First-principles data

Task: estimate the PBEsol result for Cs<sub>2</sub>MgPbSe<sub>2</sub>S<sub>2</sub> [C2].
Answer: isotropic aggregate V<sub>P</sub> 2.715 km s⁻¹, v<sub>t</sub> (polycrystal) 1.504 km s⁻¹ and Debye temperature from elastic constants 158.8 K

Task: estimate the r2SCAN result for V<sub>6</sub>PtSi [Pm-3].
Answer: isotropic aggregate V<sub>P</sub> 6.700 km s⁻¹, v<sub>t</sub> (polycrystal) 3.664 km s⁻¹ and Debye temperature from elastic constants 513.4 K

Q: What does r2SCAN give for Pb<sub>3</sub>P<sub>4</sub> [P-43m]?
A: The isotropic aggregate V<sub>P</sub> is 3.125 km s⁻¹, the v<sub>t</sub> (polycrystal) is 1.793 km s⁻¹ and the Debye temperature from elastic constants is 196.1 K.

Q: What does r2SCAN give for MgTe [F-43m]?
A: The isotropic aggregate V<sub>P</sub> is 3.878 km s⁻¹, the v<sub>t</sub> (polycrystal) is 1.919 km s⁻¹ and the Debye temperature from elastic constants is 198.5 K.

Task: estimate the PBEsol result for MgZnHfO<sub>4</sub> [Cm].
Answer: isotropic aggregate V<sub>P</sub> 5.947 km s⁻¹, v<sub>t</sub> (polycrystal) 2.962 km s⁻¹ and Debye temperature from elastic constants 422.8 K

Q: What does PET-OMat-S (machine-learned potential) give for Ti<sub>2</sub>WCu [Fm-3m]?
A: The isotropic aggregate V<sub>P</sub> is 4.831 km s⁻¹, the v<sub>t</sub> (polycrystal) is 2.393 km s⁻¹ and the Debye temperature from elastic constants is 322.8 K.

Task: estimate the PBEsol result for TiTaZn<sub>2</sub> [P4/mmm].
Answer: isotropic aggregate V<sub>P</sub> 4.947 km s⁻¹, v<sub>t</sub> (polycrystal) 2.676 km s⁻¹ and Debye temperature from elastic constants 359.4 K

Q: What does PBEsol give for Ba<sub>3</sub>SrZn<sub>4</sub>In<sub>4</sub> [Pm]?
A: The isotropic aggregate V<sub>P</sub> is 3.019 km s⁻¹, the v<sub>t</sub> (polycrystal) is 1.650 km s⁻¹ and the Debye temperature from elastic constants is 181.8 K.